HISS run on near-interface O vacancy with incorporated NH in model 2 of the a-SiO2/a-InGaZnO4 stack, a-InGaZnO4 side of interface 2, d = 1.3 Å (remark: one site in one model; a lower structure may be missing; includes a wider rearrangement of the stack; an unsure charge correction; not checked against measurements) finished: binding energy (positive if bound) relative to a free NH radical (Fermi level at mid-gap of amorphous InGaZnO4) = 1.81 eV
r2SCAN run on an O vacancy with added NH near the interface of amorphous HfO2 on amorphous In2O3, 0.6 Å into the amorphous In2O3 from interface 1 (remark: one site in one model; a lower structure may be missing; not checked against measurements) finished: binding energy (positive if bound) relative to a free NH radical (Fermi level at the CBM of amorphous In2O3) = 3.25 eV
HSE06 run on V_O+NH near the interface of amorphous Al2O3 on amorphous InGaZnO4, a-Al2O3 side of interface 1, d = 5.1 Å (remark: one site in one model; a nearby site is lower; a lower state of another sort isn't counted; a lower structure may be missing; not checked against measurements) finished: binding energy (positive if bound) relative to a free NH radical (charge +2 before and after) = 2.11 eV, binding energy (positive if bound) relative to a free NH radical (Fermi level at the VBM of amorphous InGaZnO4) = 2.11 eV, binding energy (positive if bound) relative to a free NH radical (Fermi level at mid-gap of amorphous InGaZnO4) = 2.52 eV, binding energy (positive if bound) relative to a free NH radical (Fermi level at the CBM of amorphous InGaZnO4) = 5.14 eV
r2SCAN run on an O vacancy with added NH near the interface of amorphous HfO2 on amorphous InGa3Zn2O8, 0.2 Å into the amorphous HfO2 from interface 1 (remark: one site in one model; not checked against measurements) finished: binding energy (positive if bound) relative to a free NH radical (charge 0 before and after) = 4.97 eV